HSE06 run on LiYSiO4 (P21/c) finished: electronic permittivity = 2.89, lowest optical vibration at Γ = 86 cm⁻¹, highest vibration at Γ, with the longitudinal shift = 1044 cm⁻¹
r²SCAN run on Mg2BO3F (Pnma, orthorhombic) finished: electronic permittivity = 2.53, lowest optical vibration at Γ = 100 cm⁻¹, highest vibration at Γ, with the longitudinal shift = 1466 cm⁻¹
HSE06 run on Mg3Se2S (Cc) finished: electronic permittivity = 4.10, lowest optical vibration at Γ = 63 cm⁻¹, highest vibration at Γ, with the longitudinal shift = 384 cm⁻¹
r²SCAN run on MgSnB2O6 (R-3, rhombohedral) finished: electronic permittivity = 3.17, lowest optical vibration at Γ = 218 cm⁻¹, highest vibration at Γ, with the longitudinal shift = 1412 cm⁻¹
r²SCAN run on langasite-type Ga5La3GeO14 finished: electronic permittivity = 3.81, lowest optical vibration at Γ = -27 cm⁻¹, highest vibration at Γ, with the longitudinal shift = 772 cm⁻¹
r²SCAN run on Al3InN4 (Cm, monoclinic) finished: electronic permittivity = 4.81, lowest optical vibration at Γ = 139 cm⁻¹, highest vibration at Γ, with the longitudinal shift = 851 cm⁻¹, mean frequency of the polar vibrations = 562 cm⁻¹
HSE06, on the structure from r2SCAN run on NiMg3O4 (Pm-3m, cubic) finished: electronic permittivity = 3.53
r²SCAN run on Ga3ZnON3 (Pmn21, orthorhombic) finished: electronic permittivity = 5.13, lowest optical vibration at Γ = 88 cm⁻¹, highest vibration at Γ, with the longitudinal shift = 727 cm⁻¹, mean frequency of the polar vibrations = 473 cm⁻¹